Task: estimate the r2SCAN meta-GGA result for CrTiSi4 [P2, No. 3].
Answer: bulk modulus 160 GPa

Task: estimate the r2SCAN meta-GGA result for Pb2SrRaO6 [Pmc21, No. 26].
Answer: average volume of radium atoms by Bader partitioning 25.6 Å³, average volume of strontium atoms by Bader partitioning 17.1 Å³, average volume of lead atoms by Bader partitioning 13.7 Å³ and average volume of oxygen atoms by Bader partitioning 14.4 Å³

Task: estimate the r2SCAN meta-GGA result for Ga3Zn8Ba3 [C2/m, No. 12].
Answer: elastic tensor component C11 70.5 GPa, elastic tensor component C12 29.7 GPa, elastic tensor component C13 37.8 GPa, elastic tensor component C22 102 GPa, elastic tensor component C23 24.8 GPa and elastic tensor component C33 67.7 GPa

Q: What does r²SCAN+rVV10 give for TaPtSe5 [Cmcm]?
A: The number of electrons in occupied 5d states per Pt atom is 8.5, the centre of gravity of the occupied Pt 5d states with respect to the Fermi energy is -3.83 eV, the number of electrons in occupied 5d states per Ta atom is 3.7, the number of electrons in occupied 4p states per Se atom is 4.3 and the centre of gravity of the occupied Se 4p states with respect to the Fermi energy is -3.16 eV.

Task: estimate the r2SCAN meta-GGA result for Al6Fe5 [Immm, No. 71].
Answer: first-neighbor distance r(Fe–Al) 2.46 Å

Q: What does r²SCAN+rVV10 give for Bi2Se2S [Immm, No. 71]?
A: The elastic tensor component C44 is 5.8 GPa, the elastic tensor component C55 is 23.3 GPa and the elastic tensor component C66 is 18.6 GPa.

Task: estimate the r2SCAN meta-GGA result for CoIrGa2 [Fm-3m].
Answer: Co 3d projected DOS at the Fermi level (states/eV per Co atom) 0.34, Ir 5d projected DOS at the Fermi level (states/eV per Ir atom) 0.27, Ga 4s projected DOS at the Fermi level (states/eV per Ga atom) 0.024 and Ga 4p projected DOS at the Fermi level (states/eV per Ga atom) 0.12

Task: estimate the r2SCAN meta-GGA result for LaRh2GaAs [P4/nmm].
Answer: dip position in the reflection spectrum 580 nm and dip reflectance 42 %